amorphous In-Zn-O with In:Zn = 2:1, In atom (bonded to 5 O and 1 H; to 5 O without the defect; 2.04 Å from the defect) at an O vacancy holding one H (charge +1; as H on metal; the missing O was bonded to 3 In and 1 Zn; nearest metals Zn at 2.0 Å, In at 2.1 Å, In at 2.2 Å, In at 2.8 Å and In at 3.5 Å) | r2SCAN (remark: such values missed their lab check, which had only other elements; a learned potential made the glass) | quadrupole coupling constant C_Q of ¹¹⁵In 156 MHz | electric-field-gradient (EFG) asymmetry η 0.78
amorphous In-Ga oxide (In:Ga = 1:2), In atom (bonded to 5 O at 2.05 to 2.19 Å), defect-free, quenched sample 4 | LAK on r2SCAN geometries (remark: such values missed their lab check, which had only other elements; a learned potential made the glass) | quadrupole coupling constant C_Q of ¹¹⁵In 166 MHz
amorphous In-Zn-O with In:Zn = 1:5, In atom (bonded to 5 O at 2.09 to 2.21 Å), quenched sample no. 4, free of defects | LAK on r2SCAN geometries (remark: such values missed their lab check, which had only other elements; a learned potential made the glass) | quadrupole coupling constant C_Q of ¹¹⁵In -151 MHz
amorphous InGaZnO_x (In/Ga/Zn molar ratio 1/4/1), In atom (bonded to 5 O; to 4 O without the defect; 2.05 Å from the defect) at an O vacancy holding one H (charge +1; as H on metal; the missing O was bonded to 1 In and 2 Ga; nearest metals Ga at 2.0 Å, In at 2.1 Å, Ga at 2.2 Å, Ga at 3.1 Å and In at 3.6 Å) | r2SCAN (remark: such values missed their lab check, which had only other elements; a learned potential made the glass) | quadrupole coupling constant C_Q of ¹¹⁵In 101 MHz | electric-field-gradient (EFG) asymmetry η 0.67
low-density non-crystalline InGaZnO4 (mass density 5.24 g/cm³), In atom (bonded to 4 O; 2.64 Å from the defect) at an O vacancy holding two H (charge 0; as two H on metals; the missing O was bonded to 1 In, 1 Ga and 1 Zn; nearest metals Ga at 1.7 Å, Zn at 2.0 Å, In at 2.6 Å, Zn at 3.0 Å and In at 3.6 Å) | HSE06 on r2SCAN geometries (remark: such values missed their lab check, which had only other elements; a learned potential made the glass; includes a lasting rearrangement of the glass) | quadrupole coupling constant C_Q of ¹¹⁵In 445 MHz
amorphous InGaZnO_x (In/Ga/Zn molar ratio 1/3/2), In atom (bonded to 6 O at 2.10 to 2.38 Å), quenched sample no. 8, free of defects | LAK on r2SCAN geometries (remark: such values missed their lab check, which had only other elements; a learned potential made the glass) | quadrupole coupling constant C_Q of ¹¹⁵In -147 MHz
amorphous InGaZnO_x (In/Ga/Zn molar ratio 3/1/2), In atom (bonded to 5 O; 3.40 Å from the defect) at interstitial H (charge -1; as a hydroxyl; nearest metals Ga at 2.3 Å, Zn at 2.6 Å, In at 2.7 Å, Ga at 2.8 Å and In at 2.8 Å) | LAK on r2SCAN geometries (remark: such values missed their lab check, which had only other elements; a learned potential made the glass; it may ionize in a larger cell; metals trap two of the electrons, and in HSE06 such forms are almost never as stable as charge +1) | quadrupole coupling constant C_Q of ¹¹⁵In 231 MHz
amorphous-phase In2O3, In atom (bonded to 6 O at 2.10 to 2.27 Å), quenched sample no. 7, free of defects | LAK on r2SCAN geometries (remark: such values missed their lab check, which had only other elements; a learned potential made the glass) | quadrupole coupling constant C_Q of ¹¹⁵In -169 MHz